DFT results

Calculations on a C substitutional on N (C_N) (site 3 of 4) in NbW3Al2N6 (space group R3) (5.56% C-doped) with r2SCAN yield an average distance from the dopant atom to the nearest neighboring atom of 2.006 Å.

With r2SCAN, we obtain for a Lu substitutional on Sr (Lu_Sr) in Sr2SnO4 (strontium orthostannate) (space group P42/ncm) (substitution level 1/8) a unit-cell edge length a of 5.804 Å, a unit-cell parameter c of 12.48 Å, an average of the 7 shortest interatomic distances from the doping site of 2.480 Å and a volumetric strain based on volume per atom of 0.922 %.

Calculations on the (100) surface of WRhPt (space group Imm2) (5.5 Å film) with LDA yield a N(E) within ~0.2 eV of EF of 0.871 states/eV per atom.

With HSE06, we obtain for a Sb substitutional on In (Sb_In) (site 1 of 2) in monoclinic indium vanadate (space group C2/m) (substitution level 1/4) a unit-cell edge length a of 10.24 Å, a cell length b of 9.709 Å, a unit-cell parameter c of 7.051 Å, an average of the 6 shortest interatomic distances from the doping site of 2.317 Å and a volumetric strain based on volume per atom of 3.150 %.